Computed values

monoclinic Ni2Co2Fe3 (Cm) was studied in PBE, where its net moment equals 1.77 μB per atom.
Within PBE+U, AgCoSnO4 (Imma) is found to have a net moment of 0.00 μB per atom.
tetragonal chromium mononitride (I4/mmm) was studied in PBEsol, where its net moment equals 0.00 μB per atom.
Within PBEsol, CoAg2Cu (Pmm2) (at 3 GPa) is found to have a net moment of 0.39 μB per atom.
tetragonal vanadium dioxide (I4/mmm) (+0.5% isotropic strain within the (100) plane) was studied in r²SCAN, where its net moment equals 0.33 μB per atom.
hexagonal TaVSe4 (P-6m2) was studied in PBE+rVV10L, where its net moment equals 0.15 μB per atom.
hexagonal GaFe3Ti2 (P63/mmc) (fixed Zr2Fe3Ga cell) was studied in PW91 (remark: doubtful), where its net moment equals 0.60 μB per atom.
hexagonal Mn3Sc3Ge2Si (P-62m) was studied in PBE, where its net moment equals 0.69 μB per atom.
hcp Co (P63/mmc) (at 15 GPa) was studied in r²SCAN, where its net moment equals 1.69 μB per atom. As measured, Co (P63/mmc) at ambient pressure has a saturation moment per atom of 1.8 μB (saturation magnetization).
Within PBEsol, hexagonal MnInO3 (P63/mmc) (FM ordering) is found to have a net moment of 0.75 μB per atom.
MnFe2Ni9 (Cmmm) (at 3 GPa) was studied in r²SCAN, where its net moment equals 1.32 μB per atom.
Within PBEsol, rhombohedral Co3RuSi4 (R3) (-1% isotropic strain within the (0001) plane) is found to have a net moment of 0.10 μB per atom.
tetragonal Pd5CoFe4 (P4/mmm) was studied in LDA, where its net moment equals 1.47 μB per atom.
Within r²SCAN, orthorhombic Ni3FeK4F12 (Cmmm) is found to have a net moment of 0.10 μB per atom.
Within LAK, tetragonal VTiO4 (I-4m2) (-3% isotropic strain within the (110) plane) is found to have a net moment of 0.17 μB per atom.
orthorhombic Sn2Gd5Ge2 (Cmce) was studied in PBE+U, where its net moment equals 4.05 μB per atom.